Calculated properties

[AM05+U+SOC] H4CuO2Br2 (space group C2/m) (remark: not the ground state): maximum atom-resolved spin moment = 0.627 μ_B, largest magnitude of the atomic orbital moment μ_L = 0.012 μ_B
[HSE06 hybrid DFT] Na2MoBr6 (space group R-3), -3% uniaxial strain along [11-20]: maximum atom-resolved spin moment = 1.658 μ_B